BAs:Ge (F-43m, [Ge] = 2.3×10²¹ cm⁻³, 6.25% of the B sublattice), neutral dopants in a periodic supercell, undoped r2SCAN lattice parameters, without SOC / LAK on r2SCAN geometries (remark: the same calculation in HSE06 missed its lab check) / optical effective mass of electrons m*_opt 0.418 m₀ / ħω_p 2.74 eV
InSb:S (F-43m, N_S = 2.3×10²⁰ cm⁻³, 1.56% of Sb sites), neutral dopants in a periodic supercell, lattice constants fixed at the undoped r2SCAN+rVV10 values, without SOC / r2SCAN meta-GGA (remark: the same calculation in HSE06 missed its lab check; the band is ill-defined at some k-points; the sampled k-points may miss some valleys) / optical effective mass of electrons m*_opt 0.162 m₀ / ħω_p 1.38 eV
MgZnO2 (Pmc21) with Si on 3.12% of the Mg sites (6.6×10²⁰ cm⁻³), ordered alloy, periodic array of neutral dopants, at the undoped r2SCAN lattice, no spin-orbit coupling / TASK on r2SCAN geometries (remark: the same calculation in HSE06 missed its lab check) / optical effective mass of electrons m*_opt 0.511 m₀ / ħω_p 1.89 eV